Computed values

(101) face of alpha-cristobalite SiO$_2$ carrying 4.9 hydroxyls per square nanometre as single silanols, surface Si atom (bonded to 3 O, and to Si of the adsorbate; 1.7 Å below the adsorbate-free surface's top heavy atom) beside reacted SiH2 (turned into H3OSi (with OH from the slab, on Si)), at a coverage of 0.61/nm² by PBEsol ΔSCF on r²SCAN+rVV10 geometries (remark: its lab check passed, but had no case like this; other products may be lower) → Si 2p3/2 core-level binding energy (CLBE, from the surface's pre-adsorption vacuum level, aligned to one measured peak) 107.63 eV, Si 2p3/2 core-level shift with respect to the substrate line -0.77 eV
bare Si(100) slab with p(2×2) dimer buckling, surface Si atom (bonded to 3 Si, and to N of the adsorbate; 0.4 Å below the adsorbate-free surface's top heavy atom; one of 2 alike) beside intact adsorbed Zr(NMe2)4, at a coverage of 0.85/nm² by HSE06 ΔSCF on r²SCAN+rVV10 geometries (remark: its lab check passed, but had no case like this) → Si 2p3/2 core-level binding energy (CLBE, from the surface's pre-adsorption vacuum level, aligned to one measured peak) 104.80 eV, Si 2p3/2 core-level shift with respect to the substrate line 0.51 eV
clean (010) face of orthorhombic NiSi (Pnma, shortest axis b), surface Si atom (bonded to 4 Ni and Si, and to C of the adsorbate; 0.1 Å above the adsorbate-free surface's top heavy atom) beside reacted CF2 (split into CF (on Ni and Si) and F (on Si)), at a coverage of 0.89/nm² by RPBE ΔSCF on r²SCAN+rVV10 geometries (remark: its lab check passed, but had no case like this; the thin slab distorts; the surface is metastable, as it has a lower form; other products may be lower) → Si 2p3/2 BE (vs. E$_F$, one-point calibration to experiment) 99.30 eV, Si 2p3/2 core-level shift with respect to the substrate line -0.38 eV
bare CoSi2(111), ending in a Si-Co-Si trilayer, surface Si atom (bonded to 3 Co and 2 Si, and to Cl and Ti of the adsorbate; 0.1 Å below the adsorbate-free surface's top heavy atom) beside reacted TiCl4 (split into Cl3Ti (on Co and Si) and Cl (on Co and Si)), coverage 0.91 per nm² by RPBE ΔSCF on r²SCAN+rVV10 geometries (remark: its lab check passed, but had no case like this; other products may be lower) → Si 2p3/2 BE (vs. E$_F$, one-point calibration to experiment) 99.63 eV, Si 2p3/2 core-level shift with respect to the substrate line 0.14 eV
pristine RuAl (110) facet, Si atom (bonded to O and 3 C) of intact adsorbed SiMe3(OMe), at a coverage of 1.00/nm² by RPBE ΔSCF on r²SCAN+rVV10 geometries (remark: its lab check passed, but had no case like this; at best metastable, as a reacted form is lower; the hole is probably overscreened in this small cell) → Si 2p3/2 BE (vs. E$_F$, one-point calibration to experiment) 101.45 eV
clean (111) surface of iridium, Si atom (in Cl2Si; bonded to 2 Cl, and to 3 Ir of the surface) of reacted Si2Cl6 (split into Cl2Si (on Ir), Cl3Si (on Ir) and Cl (on Ir)), at a coverage of 0.98/nm² by RPBE ΔSCF on r²SCAN+rVV10 geometries (remark: its lab check passed, but had no case like this; other products may be lower) → Si 2p3/2 BE (vs. E$_F$, one-point calibration to experiment) 100.43 eV
Si$_3$N$_4$ (amorphous, 4.3 NH$_2$ + 4.3 NH per nm²), surface Si atom (bonded to 4 N, and to F of the adsorbate; 1.8 Å below the adsorbate-free surface's top heavy atom) beside reacted XeF2 (split into Xe (with no bond to the surface) and 2 × F (on Si)), at a coverage of 0.86/nm² by PBEsol ΔSCF on r²SCAN+rVV10 geometries (remark: its lab check passed, but had no case like this; one small patch, and a learned potential made the glass; the surface is metastable, as it has a lower form; other products may be lower) → Si 2p3/2 core-level binding energy (CLBE, from the surface's pre-adsorption vacuum level, aligned to one measured peak) 105.39 eV, Si 2p3/2 core-level shift with respect to the substrate line 0.28 eV
bare Ru(0001), Si atom (in Cl3Si; bonded to 3 Cl, and to 2 Ru of the surface) of reacted SiCl4 (split into Cl3Si (on Ru) and Cl (on Ru)), coverage 0.99 per nm² by PBEsol ΔSCF on r²SCAN+rVV10 geometries (remark: its lab check passed, but had no case like this; other products may be lower) → Si 2p3/2 BE (vs. E$_F$, one-point calibration to experiment) 101.34 eV
bare Rh(111), Si atom (bonded to 4 C) of intact adsorbed SiMe4, coverage 1.01 per nm² by RPBE ΔSCF on r²SCAN+rVV10 geometries (remark: its lab check passed, but had no case like this; the hole is probably overscreened in this small cell) → Si 2p3/2 BE (vs. E$_F$, one-point calibration to experiment) 99.91 eV
gaseous silicon tetrachloride (SiCl4), Si atom (bonded to 4 Cl), molecule in isolation by r²SCAN ΔSCF on r²SCAN+rVV10 geometries → Si 2p3/2 core-electron binding energy (CEBE) relative to vacuum after calibration to a single measured line 110.20 eV, E$_B$(Si 2p3/2) − E$_B$(Si 2p3/2 of Si bonded to 4 H in gas-phase SiH$_4$) 3.10 eV, ΔBE_initial(Si 2p3/2) vs. Si bonded to 4 H in SiH$_4$(g) 3.77 eV, screening contribution to the Si 2p3/2 binding energy shift with respect to Si bound to 4 H atoms in gaseous SiH$_4$ -0.67 eV